{"formula": "polar orthorhombic (Pca21) HfO2 with Gd on 12.5% of the cation sites and compensating vacancies on 3.12% of the O sites", "case": "stress-free, one quasi-random Hf28Gd4O62 cell, uniform polarization reversal with oxygen crossing the cation planes, through Pbcm", "xc": "HSE06 on r2SCAN+rVV10 geometries", "remark": "not checked against measurements", "switching barrier [meV per formula unit]": 202.0}
{"formula": "Y-substituted wurtzite GaN (16.7% cation-site substitution)", "case": "(0001) film under -3% biaxial strain, one quasirandom Ga40Y8N48 supercell, lowest of the unconstrained polarization-reversal paths found, 48 f.u. reversed", "xc": "HSE06 on r2SCAN+rVV10 geometries", "remark": "not checked against measurements", "switching barrier [meV per formula unit]": 90.4}
{"formula": "La-substituted wurtzite Al0.67Sc0.33N (16.7% cation-site substitution)", "case": "film orientation (0001), biaxial strain -3%, one Al24Sc16La8N48 SQS, switching path: uniform, via layered hexagonal", "xc": "PBEsol", "remark": "not checked against measurements", "switching barrier [meV per formula unit]": 347.5, "energy of the reversed state relative to the start, with the dopants left in place [meV per formula unit]": 1.2, "spontaneous polarization (half the charge switched along c) [μC/cm²]": 111.8}
{"formula": "polar orthorhombic (Pca21) Hf0.5Zr0.5O2 with Al on 6.25% of the cation sites and compensating vacancies on 1.56% of the O sites", "case": "(001) film at -2% biaxial strain, one quasi-random Hf15Zr15Al2O63 cell, uniform polarization reversal with oxygen crossing the cation planes, through Pbcm", "xc": "HSE06 on r2SCAN+rVV10 geometries", "remark": "not checked against measurements", "switching barrier [meV per formula unit]": 145.9}
{"formula": "Pca2₁ Hf0.5Zr0.5O2 with Sc on 3.12% and Ta on 3.12% of the cation sites", "case": "no applied stress, Hf15Zr15ScTaO64 quasirandom supercell (one configuration), homogeneous reversal via polar-spacer layer interchange", "xc": "HSE06 on r2SCAN+rVV10 geometries", "remark": "not checked against measurements; may be too low, as this method's own top may lie elsewhere; another path to the same state is lower", "switching barrier [meV per formula unit]": 43.5}
{"formula": "wurtzite GaN with Mg on 8.33% of the cation sites and Nb on 4.17% of the cation sites", "case": "stress-free, one quasi-random Ga42Mg4Nb2N48 cell, uniform polarization reversal through the layered hexagonal structure", "xc": "PBEsol", "remark": "not checked against measurements", "switching barrier [meV per formula unit]": 368.6, "energy of the reversed state relative to the start, with the dopants left in place [meV per formula unit]": 3.4, "spontaneous polarization (half the charge switched along c) [μC/cm²]": 130.3}
{"formula": "Sc-substituted wurtzite AlN (41.7% cation-site substitution)", "case": "film orientation (0001), biaxial strain 0%, one Al28Sc20N48 SQS, switching path: uniform, via layered hexagonal", "xc": "PBEsol", "remark": "not checked against measurements", "switching barrier [meV per formula unit]": 122.0, "energy of the reversed state relative to the start, with the dopants left in place [meV per formula unit]": -2.2}
{"formula": "Gd-substituted wurtzite GaN (16.7% cation-site substitution)", "case": "(0001) film under 0% biaxial strain, one quasirandom Ga40Gd8N48 supercell, lowest of the unconstrained polarization-reversal paths found, 48 f.u. reversed", "xc": "r²SCAN", "remark": "not checked against measurements", "switching barrier [meV per formula unit]": 87.9}
{"formula": "Mg/Hf co-substituted wurtzite GaN with cation-site fractions of 12.5% Mg and 12.5% Hf", "case": "fully relaxed, one Ga36Mg6Hf6N48 SQS, uniform switching through the layered hexagonal (P6_3/mmc) structure", "xc": "PBEsol", "remark": "not checked against measurements", "switching barrier [meV per formula unit]": 259.7, "energy of the reversed state relative to the start, with the dopants left in place [meV per formula unit]": -2.3, "spontaneous polarization (half the charge switched along c) [μC/cm²]": 123.1}
{"formula": "La-substituted wurtzite AlN (4.17% cation-site substitution)", "case": "zero external stress, single Al46La2N48 SQS cell, lowest-lying free (unconstrained) switching path found, 48-f.u. cell", "xc": "r2SCAN+rVV10", "remark": "not checked against measurements", "switching barrier [meV per formula unit]": 80.0}
{"formula": "polar Pca2₁ orthorhombic HfO2", "case": "(111) thin film, -1% biaxial misfit strain, collective polarization reversal passing through the tetragonal structure", "xc": "PBEsol", "remark": "not checked against measurements", "switching barrier [meV per formula unit]": 77.7, "spontaneous polarization (half the charge switched along c) [μC/cm²]": 56.4}
{"formula": "wurtzite Al0.75Sc0.25N with Y on 16.7% of the cation sites", "case": "(0001) film at -2% biaxial strain, one quasi-random Al28Sc12Y8N48 cell, uniform polarization reversal through the layered hexagonal structure", "xc": "PBEsol", "remark": "not checked against measurements", "switching barrier [meV per formula unit]": 303.8, "energy of the reversed state relative to the start, with the dopants left in place [meV per formula unit]": -2.9}